Calculated properties

Task: estimate the HSE06 hybrid DFT result for interstitial F next to interstitial H in wurtzite GaN [P63mc] (charge +1, spin 1/2, about C1 symmetry, nucleus: N with 4 Ga at 1.93 to 1.96 Å, 2.56 Å from the atom with the most spin) (remark: a lower, rearranged state exists).
Answer: isotropic ¹⁴N hfcc 12.4 MHz, dipolar hyperfine coupling T of ¹⁴N (A∥ = A_iso + 2T) 4.16 MHz, ¹⁴N NQCC 0.59 MHz, EFG asymmetry parameter η 0.88, N↑ − N↓ in the atom's Voronoi cell 0.074 electrons and spin-up minus spin-down s occupation in the atom's PAW sphere 0.005 electrons

Task: estimate the HSE06 hybrid DFT result for C on N's site next to interstitial O in beta-Si3N4 [P63/m] (charge +2, spin 1/2, on the N site with 3 Si at a mean 1.73 Å, about C1 symmetry, nucleus: N with 1 C at 1.46 Å and 3 Si at 1.92 to 1.94 Å, 1.46 Å from the atom with the most spin).
Answer: isotropic ¹⁴N hfcc -2.90 MHz, dipolar hyperfine coupling T of ¹⁴N (A∥ = A_iso + 2T) 2.24 MHz, ¹⁴N NQCC 2.11 MHz, EFG asymmetry parameter η 0.16, N↑ − N↓ in the atom's Voronoi cell 0.038 electrons and spin-up minus spin-down s occupation in the atom's PAW sphere -0.001 electrons

Task: estimate the PBEsol on HSE06 geometries result for the C_{i} defect in wurtzite aluminum nitride [P6_3mc] (charge +1, spin 1/2, about Cs symmetry, nucleus: N with 4 Al at 1.85 to 1.91 Å, 3.68 Å from the atom with the most spin, mean of 2 alike).
Answer: isotropic ¹⁴N hfcc 4.52 MHz, dipolar hyperfine coupling T of ¹⁴N (A∥ = A_iso + 2T) 0.85 MHz, ¹⁴N NQCC -0.34 MHz and N↑ − N↓ in the atom's Voronoi cell 0.015 electrons

Task: estimate the r2SCAN on HSE06 geometries result for C on N's site next to a vacancy of N in Si2N2O [Cmc21] (charge -1, spin 1/2, about C1 symmetry, nucleus: N with 3 Si at 1.70 to 1.77 Å, 4.47 Å from the atom with the most spin) (remark: in a test radical the isotropic part was over 25% off the all-electron value).
Answer: isotropic ¹⁴N hfcc 19.7 MHz and dipolar hyperfine coupling T of ¹⁴N (A∥ = A_iso + 2T) 2.99 MHz

Q: What does DD-PBE0 on HSE06 geometries give for the V_{B} defect in boron nitride (BN) [F-43m] (charge 0, spin 3/2, about Td symmetry, nucleus: N with 4 B at 1.56 to 1.58 Å, 2.45 Å from the atom with the most spin, mean of 12 alike)?
A: The isotropic ¹⁴N hfcc is 2.22 MHz, the dipolar hyperfine coupling T of ¹⁴N (A∥ = A_iso + 2T) is 0.84 MHz, the ¹⁴N NQCC is 0.20 MHz and the N↑ − N↓ in the atom's Voronoi cell is 0.038 electrons.